Calculated properties

Crystal, Space group, Method, Formation energy per atom [eV per atom]
TaC₂, "P6/mmm, No. 191", MS1, 1.53
Ni2PdO4, Cmmm, hybrid DFT (HSE06), -0.99